Formula; Space group; Case; Functional; Remark; Result
one Nb atom on a substrate-free 1H-MoTe2 single layer with an isolated Te vacancy in the upper atomic plane of Te; -; relaxed adsorption geometry, approach from above, periodic sheet of 62 atoms; r2SCAN+rVV10; -; "highest filled level relative to the vacuum (on the atom's side) -4.41 eV; lowest empty level relative to the vacuum (on the atom's side) -3.86 eV"
perovskite SrZrO3 with 1 Al for Zr and 1 Ta for Zr in 8 formula units; -; lowest arrangement found, stress-free, space group P-1, pseudocubic axes a ≤ b ≤ c; r2SCAN+rVV10; not checked against measurements; "lattice constant a 4.046 Å; lattice constant b 4.047 Å; lattice constant c 4.055 Å; volume per formula unit 66.39 Å³; mean bond angle at the anions that join octahedra 160.9 degrees; largest deviation of a cell angle from 90° 0.1 degrees"
reaction Ru(CH2CHCHCH2)(PhEt)* → Ru(CH2CHCHCH)(PhEt)* + H* on Ru(0001) precovered with 7.5 CO per nm²; -; 1.59 nm² cell, PhEt: ethylbenzene; optB88-vdW//rev-vdW-DF2; "the same calculation in rev-vdW-DF2 missed its lab check on clean surfaces' barriers; the clean surface was searched harder than the layer"; energy of the transition state less that on the clean surface, both relative to the gas 1.51 eV
In-Ga-Zn oxide (amorphous, 2:3:1 metal atomic ratio); -; "Ga atom (bonded to 4 O; to 5 O without the defect; 3.49 Å from the defect) at an O vacancy (charge +2; the missing O was bonded to 2 In and 2 Ga; nearest metals Ga at 2.1 Å, In at 2.3 Å, Ga at 2.4 Å, In at 2.7 Å and Ga at 3.3 Å)"; LAK on r2SCAN geometries; "such values missed their lab check; a learned potential made the glass"; quadrupole coupling C_Q of ⁷¹Ga -12.0 MHz
monoclinic HfO2(-111) hydroxylated to 2.3 bridged and 2.3 terminal OH groups/nm²; -; "C atom (in C4H10Ga; bonded to 2 H, C and Ga; one of 2 alike) of the adsorbed product of the step O-H* + GaEt3 → O-GaEt2* + C2H6, θ = 0.76 nm⁻²"; r2SCAN ΔSCF on r2SCAN+rVV10 geometries; "its lab check passed, but had no case like this; the product may have lower forms"; core-level C 1s binding energy (from the vacuum level of the adsorbate-free surface, calibrated to one measured line) 288.76 eV
clean (111) surface of iridium; -; band of the symmetric C-H stretch of CH3 bonded to Pt (3 modes per cell) at the reacting site after the step Pt(MeCp)Me3 → C9H15Pt* + H* (Pt(MeCp)Me3 dissociates at a C-H bond of the ring's methyl), simulation cell of 1.0 nm²; r2SCAN+rVV10; "such values missed their lab check in r2SCAN+rVV10; the product may have lower forms"; "harmonic wavenumber (intensity-weighted mean) 3014 cm-1; anharmonic wavenumber (Morse estimate) 2884 cm-1; harmonic wavenumber with D in place of H 2154 cm-1"
3C-SiC; -; B incorporated on the C sublattice complexed with B incorporated on the C sublattice, 3C polytype, charge -1, spin 1/2, about C2v symmetry, nucleus: Si with 4 C at 1.88 to 1.89 Å, 4.79 Å from the atom with the most spin, mean of 2 alike; r2SCAN on HSE06 geometries; the isotropic part lacks core polarization; "isotropic ²⁹Si hyperfine coupling a -5.09 MHz; axial ²⁹Si hyperfine coupling b (A∥ = a + 2b) -1.62 MHz"
Ag; #225; Si diffusing by the vacancy mechanism, on the Ag sublattice, in a pair with one Ag vacancy; RPBE on r2SCAN geometries; the same calculation in r2SCAN missed its lab check on differences between solutes; "activation energy of diffusion with equilibrium vacancies 0.92 eV; activation energy of diffusion at a fixed vacancy concentration 0.29 eV"
(111) face of bare palladium; -; ordered monolayer of the amine C6H7N (R-NH2 → RNH2*, R = phenyl), 2-molecule cell, 4.36 molecules/nm²; BEEF-vdW on rev-vdW-DF2 geometries; "this kind of calculation missed its lab check; r2SCAN+rVV10's magnetism here may be an artefact; such changes were mostly too negative; not every molecule is bonded to the surface"; change in work function on coating -1.65 eV
HfSiO4; I41/amd; Ti on Hf's site next to a vacancy of Hf, charge 0, atom: Hf with 7 O at 1.96 to 2.23 Å, 3.7 Å from the defect; r²SCAN; -; "Bader charge of Hf (ground state) 2.72 e; change in the Bader charge of Hf (from the perfect crystal) -0.02 e"
amorphous oxide of In and Ga in the atomic ratio 1:2; -; "O atom (bonded to 2 In and 2 Ga; 2.50 Å from the defect) at an O vacancy holding one H (charge -1; as H on metal; the missing O was bonded to 3 In and 1 Ga; nearest metals Ga at 1.8 Å, In at 2.2 Å, In at 2.4 Å, In at 2.7 Å and Ga at 2.8 Å)"; r²SCAN; "not checked against measurements; a learned potential made the glass; metals trap two of the electrons, and in HSE06 such forms are almost never as stable as charge +1; includes a lasting rearrangement of the glass; without the cell's charged background, about 0.2 eV higher per unit of positive charge; with the core hole its sign may differ"; "initial-state O 1s binding-energy shift (relative to its element's mean in the defect-free film) 0.51 eV; initial-state O 1s binding-energy shift (relative to the same atom without the defect) 0.13 eV"
polar orthorhombic (Pca21) HfO2 with Ce on 12.5% of the cation sites; -; (001) film at +2% biaxial strain, one quasi-random Hf28Ce4O64 cell, lowest unconstrained path found for polarization reversal in 32 formula units; r2SCAN+rVV10; -; "volume per cation site (at the transition state) 35.31 Å³; calculated band gap (at the transition state) 2.2 eV"
Si2N2O; Cmc21; B on Si's site next to C on N's site, charge -1, spin 1/2, about C1 symmetry, nucleus: Si with 1 O at 1.63 Å and 3 N at 1.70 to 1.74 Å, 4.2 Å from the atom with the most spin; HSE; the isotropic part lacks core polarization; "principal ²⁹Si hyperfine value (smallest in size) -7.15 MHz; principal ²⁹Si hyperfine value (middle in size) -7.27 MHz; principal ²⁹Si hyperfine value (largest in size) -9.26 MHz"
MeOH adsorbed on GaN(0001), with three Cl for every four top Ga atoms; -; molecular adsorption, coverage 0.95 nm⁻²; HSE06-D3//r2SCAN+rVV10; "not checked against measurements; the slab has an unscreened polarization field; at best metastable, as a reacted form is lower in r2SCAN+rVV10"; adsorption energy (negative if bound) -0.61 eV
the aqueous cleavage of the Ge-Ge bond of GeH2(GeH3)-GeH3 (a cluster model of germanium) by OH⁻; -; 4 further explicit waters, etchant at 1 mol/L, direct path with no adduct; ωB97M-V/C-PCM//B3LYP-D4; this method missed its lab check; "Gibbs energy of the reactant complex relative to the separated reactants (25 °C) 39.2 kJ/mol; Gibbs energy of the first transition state relative to the separated reactants (Ge-O forms and Ge-Ge breaks, 25 °C) 103.0 kJ/mol; Gibbs energy of the intermediate relative to the separated reactants (with the bond broken and a new group on the center, 25 °C) 86.9 kJ/mol; Gibbs energy of the second transition state relative to the separated reactants (H transfer, 25 °C) 102.7 kJ/mol; Gibbs energy of the product complex relative to the separated reactants (25 °C) 39.7 kJ/mol"
In-Ga-Zn oxide (amorphous, 1:1:2 metal atomic ratio); -; "In atom (neighbours O at 2.07, 2.17, 2.40, 2.42 and 2.55 Å; H at 1.73 Å; nearest metal Zn at 3.21 Å; 1.73 Å from the defect) at an O vacancy holding two H (charge 0; as two H on metals; the missing O was bonded to 2 In and 2 Zn; nearest metals Zn at 1.8 Å, In at 2.2 Å, In at 2.4 Å, Zn at 2.6 Å and Ga at 3.3 Å)"; LAK ΔSCF on r2SCAN geometries; "not checked against measurements; a learned potential made the glass"; core-level In 3d binding-energy shift (relative to its element's mean in the defect-free film) 0.12 eV